Computed values

Al₃GaIn₄P₈ [P3m1, #156]
functional: RPBE
remark: doubtful: it includes the strain energy of another functional's geometry
mixing enthalpy with respect to P3m1 InGaP₂ and P3m1 InAlP₂: 0.848 meV/atom